Q: What does PBE0@PBE give for a sheet of BiSbTe3 (+1.6% biaxial strain in its plane) (remark: doubtful)?
A: The valence band maximum below the vacuum level is 5.71 eV.

Q: What does PBE+U give for MnK2O3 (space group #63)?
A: The ΔE_f is -1.83 eV atom⁻¹.